Simulation summary

At the rSCAN level, Cr3Hf2ZrN6 [Amm2] shows a net spin moment of 0.70 μB/atom.